{"compound": "C4H8CuO6", "space_group": "P-1", "method": "r²SCAN+rVV10", "electron density of states mass [m_e]": 19, "effective density of conduction states at 300 K [per cm³]": 2.1e+21, "distance to the next conduction band of its spin [eV]": 0.00, "hole mass [m_e]": 35, "hole density of states mass [m_e]": 19, "effective density of valence states at 300 K [per cm³]": 2.2e+21}
{"compound": "Ba3 O9 Ta2 Zn1", "space_group": "P-3m1", "method": "r2SCAN", "electron density of states mass [m_e]": 1.0, "effective density of conduction states at 300 K [per cm³]": 2.5e+19, "distance to the next conduction band [eV]": 0.12, "hole mass [m_e]": 2.0, "hole density of states mass [m_e]": 8.1, "effective density of valence states at 300 K [per cm³]": 5.8e+20}
{"compound": "Cl6 Fr2 Po1", "space_group": "Fm-3m", "method": "r²SCAN+rVV10", "electron density of states mass [m_e]": 1.8, "effective density of conduction states at 300 K [per cm³]": 6.1e+19, "distance to the next conduction band [eV]": 0.63, "hole mass [m_e]": 2.7, "hole density of states mass [m_e]": 9.0, "effective density of valence states at 300 K [per cm³]": 6.8e+20}
{"compound": "In1 P1 S3 Se1", "space_group": "P1", "method": "r²SCAN+rVV10", "electron density of states mass [m_e]": 1.2, "effective density of conduction states at 300 K [per cm³]": 3.4e+19, "distance to the next conduction band [eV]": 0.48, "hole mass [m_e]": 0.89, "hole density of states mass [m_e]": 0.87, "effective density of valence states at 300 K [per cm³]": 2e+19}
{"compound": "3R-TaS2", "method": "r²SCAN+rVV10", "electron density of states mass [m_e]": 3.1, "effective density of conduction states at 300 K [per cm³]": 1.4e+20, "distance to the next conduction band of its spin [eV]": 0.20, "hole mass [m_e]": 1.5, "hole density of states mass [m_e]": 5.1, "effective density of valence states at 300 K [per cm³]": 2.9e+20}
{"compound": "F8 Ge1 Hg1 Li2", "space_group": "C2/m", "method": "r2SCAN", "electron density of states mass [m_e]": 0.73, "effective density of conduction states at 300 K [per cm³]": 1.6e+19, "distance to the next conduction band [eV]": 3.26, "hole mass [m_e]": 2.0, "hole density of states mass [m_e]": 5.8, "effective density of valence states at 300 K [per cm³]": 3.5e+20}
{"compound": "Cs2 Ga1 H6 K1", "space_group": "Fm-3m", "method": "r2SCAN", "electron density of states mass [m_e]": 0.37, "effective density of conduction states at 300 K [per cm³]": 5.6e+18, "distance to the next conduction band [eV]": 3.69, "hole mass [m_e]": 6.4, "hole density of states mass [m_e]": 21, "effective density of valence states at 300 K [per cm³]": 2.5e+21}
{"compound": "Br4 Cr1 Na2", "space_group": "C2/m", "method": "r²SCAN+U+rVV10", "electron density of states mass [m_e]": 4.6, "effective density of conduction states at 300 K [per cm³]": 2.5e+20, "distance to the next conduction band of its spin [eV]": 2.11, "hole mass [m_e]": 7.3, "hole density of states mass [m_e]": 6.3, "effective density of valence states at 300 K [per cm³]": 4e+20}
{"compound": "Ca1 Fe1 O8 P2 Sr1", "space_group": "P-1", "method": "r²SCAN+U", "electron density of states mass [m_e]": 7.9, "effective density of conduction states at 300 K [per cm³]": 5.6e+20, "distance to the next conduction band of its spin [eV]": 0.00, "hole density of states mass [m_e]": 23, "effective density of valence states at 300 K [per cm³]": 2.7e+21, "distance to the next valence band of its spin [eV]": 0.35}
{"compound": "high-temperature cubic RbClO4", "method": "r2SCAN", "electron density of states mass [m_e]": 0.59, "effective density of conduction states at 300 K [per cm³]": 1.2e+19, "distance to the next conduction band [eV]": 1.63, "hole mass [m_e]": 4.4, "hole density of states mass [m_e]": 18, "effective density of valence states at 300 K [per cm³]": 2e+21}
{"compound": "Sr3P2", "space_group": "Ia-3", "method": "r²SCAN+rVV10", "electron density of states mass [m_e]": 0.28, "effective density of conduction states at 300 K [per cm³]": 3.7e+18, "distance to the next conduction band [eV]": 0.36, "hole mass [m_e]": 16, "hole density of states mass [m_e]": 16, "effective density of valence states at 300 K [per cm³]": 1.5e+21}
{"compound": "As1 In1 Se1 Sn1", "space_group": "P3m1", "method": "r²SCAN+rVV10", "electron density of states mass [m_e]": 0.15, "effective density of conduction states at 300 K [per cm³]": 1.5e+18, "distance to the next conduction band [eV]": 1.19, "hole mass [m_e]": 0.22, "hole density of states mass [m_e]": 0.90, "effective density of valence states at 300 K [per cm³]": 2.2e+19}
{"compound": "ZnGa2Te2S2", "space_group": "P1", "method": "r²SCAN+rVV10", "electron density of states mass [m_e]": 0.30, "effective density of conduction states at 300 K [per cm³]": 4e+18, "distance to the next conduction band [eV]": 0.40, "hole mass [m_e]": 0.60, "hole density of states mass [m_e]": 1.9, "effective density of valence states at 300 K [per cm³]": 6.8e+19}
{"compound": "C2H8AsNO6", "space_group": "P2_1/c", "method": "r²SCAN+rVV10", "electron density of states mass [m_e]": 0.88, "effective density of conduction states at 300 K [per cm³]": 2.1e+19, "distance to the next conduction band [eV]": 0.00, "hole mass [m_e]": 16, "hole density of states mass [m_e]": 7.9, "effective density of valence states at 300 K [per cm³]": 5.6e+20}
{"compound": "Cs3 F1 Te1", "space_group": "Pm-3m", "method": "r²SCAN+rVV10", "electron density of states mass [m_e]": 0.70, "effective density of conduction states at 300 K [per cm³]": 1.5e+19, "distance to the next conduction band [eV]": 0.00, "hole mass [m_e]": 1.2, "hole density of states mass [m_e]": 2.2, "effective density of valence states at 300 K [per cm³]": 8e+19}
{"compound": "B2 Ba2 Hg1 S6", "space_group": "C2/m", "method": "r2SCAN", "electron density of states mass [m_e]": 1.3, "effective density of conduction states at 300 K [per cm³]": 3.8e+19, "distance to the next conduction band [eV]": 1.66, "hole mass [m_e]": 0.66, "hole density of states mass [m_e]": 1.9, "effective density of valence states at 300 K [per cm³]": 6.5e+19}
{"compound": "Au1 Cu2 F6", "space_group": "C2/c", "method": "r2SCAN", "electron density of states mass [m_e]": 8.3, "effective density of conduction states at 300 K [per cm³]": 6e+20, "distance to the next conduction band of its spin [eV]": 0.06, "hole mass [m_e]": 43, "hole density of states mass [m_e]": 19, "effective density of valence states at 300 K [per cm³]": 2e+21}
{"compound": "C15H18N2O3", "space_group": "P-1", "method": "r²SCAN+rVV10", "electron density of states mass [m_e]": 7.8, "effective density of conduction states at 300 K [per cm³]": 5.4e+20, "distance to the next conduction band [eV]": 0.09, "hole mass [m_e]": 39, "hole density of states mass [m_e]": 15, "effective density of valence states at 300 K [per cm³]": 1.5e+21}
{"compound": "C18H11BF2N2O2", "space_group": "P2_1", "method": "r²SCAN+rVV10", "electron density of states mass [m_e]": 11, "effective density of conduction states at 300 K [per cm³]": 8.7e+20, "distance to the next conduction band [eV]": 0.00, "hole mass [m_e]": 3.0, "hole density of states mass [m_e]": 3.9, "effective density of valence states at 300 K [per cm³]": 1.9e+20}
{"compound": "Rb2GeTeO6", "space_group": "R3", "method": "r2SCAN", "electron density of states mass [m_e]": 0.50, "effective density of conduction states at 300 K [per cm³]": 9e+18, "distance to the next conduction band [eV]": 2.78, "hole mass [m_e]": 8.0, "hole density of states mass [m_e]": 22, "effective density of valence states at 300 K [per cm³]": 2.6e+21}
{"compound": "Na3LiSn2O6", "space_group": "C2/m", "method": "r2SCAN", "electron density of states mass [m_e]": 0.37, "effective density of conduction states at 300 K [per cm³]": 5.7e+18, "distance to the next conduction band [eV]": 3.68, "hole mass [m_e]": 5.0, "hole density of states mass [m_e]": 20, "effective density of valence states at 300 K [per cm³]": 2.2e+21}
{"compound": "C10H24CoN2O16S2", "space_group": "P-1", "method": "r²SCAN+U+rVV10", "electron density of states mass [m_e]": 6.0, "effective density of conduction states at 300 K [per cm³]": 3.7e+20, "distance to the next conduction band of its spin [eV]": 0.01, "distance to the conduction bottom of the other spin [eV]": 0.00, "hole mass [m_e]": 8.5, "hole density of states mass [m_e]": 7.1}
{"compound": "Ca1 Na2 O6 Pd2", "space_group": "C2/m", "method": "r2SCAN", "electron density of states mass [m_e]": 3.9, "effective density of conduction states at 300 K [per cm³]": 2e+20, "distance to the next conduction band [eV]": 0.25, "hole mass [m_e]": 2.1, "hole density of states mass [m_e]": 2.4, "effective density of valence states at 300 K [per cm³]": 9.6e+19}
{"compound": "Cl6 Cs1 H1 Os1", "space_group": "P-1", "method": "r²SCAN+rVV10", "electron density of states mass [m_e]": 7.5, "effective density of conduction states at 300 K [per cm³]": 5.2e+20, "distance to the next conduction band of its spin [eV]": 0.12, "hole mass [m_e]": 12, "hole density of states mass [m_e]": 10, "effective density of valence states at 300 K [per cm³]": 8.3e+20}
{"compound": "Se5 Sn1 Sr2", "space_group": "P2_12_12", "method": "r²SCAN+rVV10", "electron density of states mass [m_e]": 0.45, "effective density of conduction states at 300 K [per cm³]": 7.5e+18, "distance to the next conduction band [eV]": 0.07, "hole mass [m_e]": 4.7, "hole density of states mass [m_e]": 4.8, "effective density of valence states at 300 K [per cm³]": 2.6e+20}
{"compound": "Dy2GeO5", "space_group": "C2/c", "method": "r2SCAN", "electron density of states mass [m_e]": 0.45, "effective density of conduction states at 300 K [per cm³]": 7.5e+18, "distance to the next conduction band [eV]": 1.19, "hole mass [m_e]": 3.8, "hole density of states mass [m_e]": 7.4, "effective density of valence states at 300 K [per cm³]": 5.1e+20}
{"compound": "Gd1 Hg1 Rb1 Te3", "space_group": "Cmcm", "method": "r²SCAN+rVV10", "electron density of states mass [m_e]": 0.30, "effective density of conduction states at 300 K [per cm³]": 4.2e+18, "distance to the next conduction band of its spin [eV]": 0.30, "hole mass [m_e]": 0.47, "hole density of states mass [m_e]": 0.71, "effective density of valence states at 300 K [per cm³]": 1.5e+19}
{"compound": "wurtz-stannite Ag2MnSnS4", "method": "r2SCAN", "electron density of states mass [m_e]": 0.25, "effective density of conduction states at 300 K [per cm³]": 3.2e+18, "distance to the next conduction band of its spin [eV]": 0.71, "hole mass [m_e]": 1.8, "hole density of states mass [m_e]": 2.3, "effective density of valence states at 300 K [per cm³]": 8.6e+19}
{"compound": "Ag2 Cl1 N1 O3", "space_group": "Pnma", "method": "r2SCAN", "electron density of states mass [m_e]": 3.3, "effective density of conduction states at 300 K [per cm³]": 1.5e+20, "distance to the next conduction band [eV]": 0.00, "hole mass [m_e]": 3.0, "hole density of states mass [m_e]": 6.3, "effective density of valence states at 300 K [per cm³]": 4e+20}
{"compound": "SnW3(PO4)6", "space_group": "P1", "method": "r²SCAN+U", "electron density of states mass [m_e]": 4.5, "effective density of conduction states at 300 K [per cm³]": 2.4e+20, "distance to the next conduction band of its spin [eV]": 0.01, "distance to the conduction bottom of the other spin [eV]": 0.57, "hole mass [m_e]": 29, "hole density of states mass [m_e]": 10}
{"compound": "Li1 Pu1 Rb1 S3", "space_group": "Cmcm", "method": "r²SCAN+rVV10", "electron density of states mass [m_e]": 9.5, "effective density of conduction states at 300 K [per cm³]": 7.3e+20, "distance to the next conduction band of its spin [eV]": 0.00, "distance to the conduction bottom of the other spin [eV]": 1.17, "hole mass [m_e]": 1.5, "hole density of states mass [m_e]": 3.5}
{"compound": "Ga2GeSe4", "space_group": "Cccm", "method": "r2SCAN", "electron density of states mass [m_e]": 1.1, "effective density of conduction states at 300 K [per cm³]": 3e+19, "distance to the next conduction band [eV]": 0.00, "hole mass [m_e]": 0.66, "hole density of states mass [m_e]": 1.2, "effective density of valence states at 300 K [per cm³]": 3.3e+19}